r²SCAN+rVV10 run on F6FrRh (R-3) finished: formation energy from the elements = -2.09 eV atom⁻¹
DFT (PBEsol) run on Ge5N8Sn (Pm) (remark: doubtful: two programs disagree under PBEsol) finished: formation energy from the elements = -0.06 eV atom⁻¹
hybrid DFT (HSE06) run on Pb2S4SnZn (Pmm2) (remark: doubtful: it includes the strain energy of another functional's geometry) finished: formation energy from the elements = -0.47 eV atom⁻¹
r²SCAN+D3(BJ) run on CdI3Na (C2/m) finished: formation energy from the elements = -1.19 eV atom⁻¹
optB88-vdW run on Al5Ni4Ru (P4/mmm) (remark: doubtful: it includes the strain energy of another functional's geometry) finished: formation energy from the elements = -0.65 eV atom⁻¹
mBEEF run on Al3CoTa2 (R-3m) finished: formation energy from the elements = -0.40 eV atom⁻¹
hybrid DFT (HSE06) run on C4NbTaTi2 (Pmmm) finished: formation energy from the elements = -0.92 eV atom⁻¹
N12 run on CuGe2HfPd (I-4m2) finished: formation energy from the elements = -0.51 eV atom⁻¹
PET-OMat-S+D3(BJ) (machine-learned potential) run on Cd2H6Sr (P-31m) finished: formation energy from the elements = 0.01 eV atom⁻¹
AM05 run on Ni5V (Cmmm) (remark: doubtful: it includes the strain energy of another functional's geometry) finished: formation energy from the elements = -0.18 eV atom⁻¹
PET-OMat-S (machine-learned potential) run on La4Pt2Cu5Ag (Fmm2) finished: formation energy from the elements = -0.51 eV atom⁻¹
SevenNet-l3i5 (machine-learned potential) run on AgCuInSc (F-43m) finished: formation energy from the elements = -0.30 eV atom⁻¹
DFT (PBEsol) run on CaGePRh2 (I4mm) finished: formation energy from the elements = -0.96 eV atom⁻¹
RPA@r²SCAN run on NaRhSe2 (P-3m1) finished: formation energy from the elements = -0.84 eV atom⁻¹
OFR2 run on Ga2O7Si2 (Fd-3m) finished: formation energy from the elements = -2.21 eV atom⁻¹
DFT (PBEsol) run on NaLiNb2S4 (P-3m1) finished: formation energy from the elements = -1.38 eV atom⁻¹